Ge₃Hf₃N₈ (space group P6̄) / PBE / softest optical mode frequency at q = 0 (negative if unstable): 67.41 cm^-1 / ε∞ (isotropic average): 5.858 / n_avg (long-wavelength limit, mean over directions): 2.420